Compound	Symmetry	Method	Remark	Result
Fr2K2OBr2	I4/mmm	PBEsol	doubtful	static dielectric constant 8.0
Hf2FeCu	Fm-3m	PET-OMat-S (machine-learned potential)	-	B0 144 GPa